Relaxed structures from a DFT study of the aqueous oxidation of the Si-C bond of SiF3-CH2SiH3 (a cluster model of SiC or SiCO) by H2SO5; 3 further explicit waters, its parts already together, multistep oxidation

They can include metastable forms and fragments. Learned potentials proposed many of the starting structures.

The reactants' complex (1 C, 3 F, 13 H, 8 O, 1 S and 2 Si atoms, singlet), relaxed in B3LYP-D4 in a continuum of water:
28
pbc="F F F"
F 1.625 -0.231 1.959
Si 0.662 1.039 1.902
F -0.777 0.483 1.453
F 0.439 1.441 3.436
C 1.277 2.441 0.933
Si 0.062 3.819 0.498
O -1.961 -0.475 -1.003
O -1.337 0.671 -1.603
S 0.186 0.27 -2.146
O 0.604 1.554 -2.649
O 0.903 -0.183 -0.954
O -0.001 -0.778 -3.133
O 0.689 -2.67 -0.086
O -0.338 -3.476 -2.279
O -0.953 -2.67 1.88
H 1.709 2.051 -0.002
H 2.103 2.891 1.513
H -1.084 3.284 -0.27
H -0.445 4.453 1.741
H 0.769 4.837 -0.316
H 0.24 -3.108 -0.906
H 0.026 -2.67 0.701
H 0.826 -1.715 -0.361
H -1.746 -0.345 -0.057
H -0.326 -2.596 -2.715
H -1.276 -3.717 -2.217
H -0.486 -2.793 2.723
H -1.388 -1.805 1.959

The products' complex (1 C, 3 F, 13 H, 8 O, 1 S and 2 Si atoms, singlet), relaxed in B3LYP-D4 in a continuum of water:
28
pbc="F F F"
F -2.285 1.243 -2.414
Si -1.576 0.78 -0.992
F -2.007 2.152 -0.185
F -2.864 -0.117 -0.468
C -0.057 1.096 1.548
Si -1.188 1.037 3.068
O -0.57 0.27 0.456
O 2.286 0.605 -0.997
S 2.633 -0.731 -1.511
O 1.525 -1.278 -2.313
O 3.92 -0.792 -2.159
O 2.785 -1.678 -0.249
O -0.957 -0.775 -1.8
O 0.375 -2.105 0.813
O -0.02 1.569 -1.587
H 0.056 2.117 1.165
H 0.948 0.715 1.783
H -0.552 1.848 4.137
H -1.323 -0.37 3.519
H -2.528 1.582 2.75
H 1.896 -1.854 0.186
H -1.417 -1.605 -1.588
H 0.016 -0.973 -2.004
H -0.286 -0.695 0.568
H 0.388 -2.344 1.756
H -0.093 -2.829 0.362
H -0.011 1.914 -2.497
H 0.906 1.22 -1.346

An intermediate (1 C, 3 F, 13 H, 8 O, 1 S and 2 Si atoms, singlet), relaxed in B3LYP-D4 in a continuum of water:
28
pbc="F F F"
F 0.591 3.509 -1.491
Si -0.05 2.197 -0.656
F 1.429 1.834 -0.046
F -1.004 3.174 0.24
C -0.722 1.324 -2.142
Si 0.555 0.389 -3.145
O -0.53 0.784 0.536
O -1.959 0.607 0.594
S -2.31 -1.009 0.717
O -3.74 -0.964 0.532
O -1.835 -1.427 2.017
O -1.578 -1.653 -0.384
O 0.872 -2.278 -0.045
O 0.451 0.584 2.776
O 1.557 -1.772 2.399
H -1.161 2.075 -2.82
H -1.513 0.611 -1.867
H -0.095 -0.358 -4.251
H 1.559 1.315 -3.729
H 1.291 -0.593 -2.306
H 1.117 1.28 2.921
H 1.162 -2.079 0.918
H 1.397 -1.712 -0.643
H -0.12 -2.018 -0.166
H 0.936 -0.3 2.72
H -0.009 0.733 1.799
H 2.521 -1.808 2.528
H 1.188 -2.445 2.997
